Calculated properties

NaAsF6(100) slab (No. 225)
functional: band alignment in G0W0 (on r²SCAN's bands)
ionisation potential of the most stable crystal face from one-shot GW: 13.57 eV
electron affinity χ of the lowest-energy surface from G_0W_0: 1.89 eV

alpha-Al2O3(0001) slab
functional: band alignment in G0W0 (on r²SCAN's bands)
remark: about 0.6 eV more on a face of like energy
ionisation potential of the most stable crystal face from one-shot GW: 8.60 eV
electron affinity χ of the lowest-energy surface from G_0W_0: -1.11 eV
expt.: Al2O3 (amorphous): electron affinity 3 eV

Al2Te5 (C2/m), (20-1) surface
functional: band alignment in G0W0 (on r²SCAN's bands)
ionisation potential of the most stable crystal face from one-shot GW: 5.57 eV
electron affinity χ at the G_0W_0 level: 3.97 eV

CsK2PdF5(100) slab (No. 127)
functional: band alignment in G0W0 (on r²SCAN's bands)
remark: about 1.0 eV more on a face of like energy
ionisation potential of the most stable crystal face from one-shot GW: 7.59 eV
electron affinity χ at the G_0W_0 level: 1.16 eV